Computed values

With optB88-vdW, we obtain for GeCO4 (I-4) (remark: without LO-TO splitting) an ω_max(Γ) of 951 cm-1.

Calculations on UNi5Al2 (I4/mmm) with MACE-MPA-0 (machine-learned potential) (remark: without LO-TO splitting) yield an ω_max(Γ) of 354 cm-1.

With BLYP, we obtain for YTaIr2Sb2 (Pmn2_1) a hole effective mass (harmonic mean over directions) of 0.482 m_e.

Calculations on Sr2WTiO6 (C2/m) with PBEsol yield a shortest O–neighbor distance in the first coordination shell of 1.959 angstrom and a longest O bond length in the first coordination shell of 1.971 angstrom.

With HSE06, we obtain for Rb2MnCl6 (Fm-3m) (AFM ↑↑↓↓) (remark: doubtful: the k-mesh, or the interpolation on it, may be too coarse) an energy relative to the solution from a ferromagnetic initial guess of -14.34 meV per Mn atom.

With r2SCAN, we obtain for Ba6SnO8 (Fm-3m) a Hill-averaged shear modulus G_H of 38.10 GPa, an aggregate Young's modulus Y (VRH) of 98.51 GPa, an elastic modulus C11 of 135.7 GPa, an elastic modulus C12 of 50.96 GPa and an elastic modulus C44 of 35.50 GPa.

With HSE06+D3(BJ), we obtain for C8H4F2O2 (C2/c) a theoretical bandgap energy of 4.4 eV.

With PBEsol, we obtain for YScGe2O7 (C2) a transverse sound velocity v_t of the polycrystalline aggregate of 3.012 km/s and a Θ_D (elastic) of 428.7 K.

Calculations on Hf3Co2Ni2Si5 (Pmm2) with MACE-MPA-0 (machine-learned potential) yield a formation energy of -0.6 eV per atom.

With PET-MAD-S 1.6 (machine-learned potential), we obtain for HfZr3Ti3In (P3m1) a cell volume per atom of 21 Å³/atom.

With WC, we obtain for CdSc2Zr (P4/mmm) a near-Fermi-level density of states (DOS, window half-width ≈ 0.2 eV) of 1.071 states/eV per atom.

Calculations on HfZrB (P2/m) (+1.6% biaxial strain in the (001) plane, other dimensions held) with r2SCAN yield a near-Fermi-level density of states (DOS, window half-width ≈ 0.4 eV) of 0.573 states/eV per atom, a ΔE vs. the undeformed cell of 9.097 meV/atom and a mean in-plane stress σ_∥ (positive = tensile) of 5.367 GPa.

Calculations on ScTaO4 (P2_1) with LAK yield a theoretical smallest direct gap of 3.848 eV.

With r2SCAN, we obtain for Hg2Be2SeTe3 (P3m1) (ε_biax = +1.6% in the (10-10) plane) a cell volume per atom of 28 Å³/atom.

With HSE06, we obtain for CsSrBr3 (P4/mbm) a cell volume per atom of 42 Å³/atom.

Calculations on RhPd2Pt2 (C2/m) with MACE-MPA-0 (machine-learned potential) (remark: without LO-TO splitting) yield an ω_max(Γ) of 189 cm-1.